the aqueous cleavage of the Si-N bond of Si(OH)3-NHSiH3 (a cluster model of silicon nitride) by HO2⁻ (keeping its O-O bond) (associative pathway, 3 additional explicit waters, etchant concentration 1 mol/L) was studied in ωB97M-V/SMD//B3LYP-D4 (remark: this method missed its lab check; the change with temperature is unreliable; ωB97M-V's Si-N barriers are far below those from measured etch rates), where its maximum Gibbs energy rise from the reactants or any minimum to a later transition state at 80 °C equals 53.9 kJ/mol and its log10(k$_{Eyring}$/s⁻¹) per bond at 80 °C with 1 mol/L etchant equals 4.9.

the aqueous oxidation of the Si-Si bond of Si(SiH3)2(OH)-SiH3 (a cluster model of silicon) by HO2⁻ (1 further explicit water, etchant at 1 mol/L, multistep oxidation) was studied in ωB97M-V/SMD//B3LYP-D4 (remark: this method missed its lab check; the change with temperature is unreliable; with so few waters the separated reactants lie too high, so the etchant seems too reactive), where its maximum Gibbs energy rise from the reactants or any minimum to a later transition state at 80 °C equals 24.0 kJ/mol and its log10(k$_{Eyring}$/s⁻¹) per bond at 80 °C with 1 mol/L etchant equals 9.3.